{"formula": "InGaZnO4 (amorphous)", "case": "H atom (neighbours Zn at 1.63 Å (which has 3 O), Zn at 1.74 Å (3 O); nearest O at 2.91 and 2.92 Å; H at 2.21 Å) at an O vacancy holding two H (charge +1; as two H on metals; the missing O was bonded to 1 Ga and 3 Zn; nearest metals Zn at 1.8 Å, Zn at 1.9 Å, Zn at 2.6 Å, Ga at 3.1 Å and In at 3.4 Å)", "xc": "r2SCAN", "remark": "a learned potential made the glass; the structure isn't a minimum in HSE06; this form is never the stable one in HSE06", "¹H isotropic hyperfine coupling constant [MHz]": 105, "¹H hyperfine interaction along the principal axis of weakest coupling [MHz]": 102, "¹H A-tensor principal value (middle by absolute value) [MHz]": 103, "¹H hyperfine coupling tensor principal component (largest in magnitude) [MHz]": 110}